Simulation summary

formula	symmetry	functional	mean Bader atomic volume of hafnium [Å3]	mean Bader atomic volume of zirconium [Å3]	mean Bader atomic volume of indium [Å3]
Hf₃Zr₂In	Cmmm, #65	r2SCAN	22.3	19.7	27.5